Au3CsO2 (space group P-3m1) (under biaxial strain of -1.5% in the (10-10) plane) was studied in DFT (PBE), where its lowest zone-center optical phonon frequency (negative if imaginary) equals 21.85 cm⁻¹, its average high-frequency dielectric constant equals 4.254 and its directionally averaged long-wavelength refractive index equals 2.063. WMoRu3Co3 (space group Pm) was studied in DFT (PBE), where its mean distance d_avg of the 12 nearest atoms from the W site equals 2.644 angstrom. Within r2SCAN meta-GGA, Ni5AgIn6 (space group Pmmm) is found to have a density of electronic states g(E) within roughly 0.4 eV on either side of the Fermi level of 0.502 states/eV per atom. Cd6S5Se (space group P3m1) was studied in DFT (PBEsol), where its conduction-band effective mass equals 0.10 m0. Within r2SCAN meta-GGA, a nanosheet of HfSn2Te4Se2 (fixed Sn2GeTe4Se2 cell) is found to have a workfunction of 5.34 eV. Al2CuAg2 (space group Immm) (under biaxial strain of -1% in the (001) plane) was studied in EAM (force field) (remark: doubtful: it relaxed to a cell whose proportions differ from the given one's by over 8%), where its ΔE vs. the undeformed cell equals 1.862 meV/atom and its mean biaxial stress (tension positive) equals -1.871 GPa. Within DFT (PBE), wurtzite BeTe (space group P63mc) is found to have a lattice parameter along the a axis of 3.991 angstrom, a lattice parameter c of 6.587 angstrom, a volumetric mass density of 4.994 g cm⁻³, an average nearest-neighbour interatomic distance of 2.450 angstrom, a shortest center-to-vertex distance in the Te coordination polyhedron of 2.450 angstrom and a longest center-to-vertex distance in the Te coordination polyhedron of 2.461 angstrom. Experiment gives BeTe (zincblende, F-43m) a density of 5.09 g/cm³ (calculated (X-ray) density). Within r2SCAN meta-GGA, GaCd3C (space group Pm-3m) is found to have a cell volume per atom of 19.6 Å3/atom. Within r2SCAN meta-GGA, HfGeSi2O8 (space group C2) (remark: doubtful) is found to have a hole eff. mass (directional harmonic avg.) of 2.985 m0. Within DFT (PBE), NiMn3N (space group P-4m2) (remark: doubtful) is found to have a heat of formation of -0.18 eV atom⁻¹. Bi2Se (space group P-3m1) (under biaxial strain of +1% in the (0001) plane, other dimensions fixed) was studied in r2SCAN+D3(BJ) (remark: doubtful), where its ΔE vs. the undeformed cell equals 2.046 meV/atom. Ti2Al3 (space group R-3m) was studied in EAM (force field), where its B0 equals 69 GPa.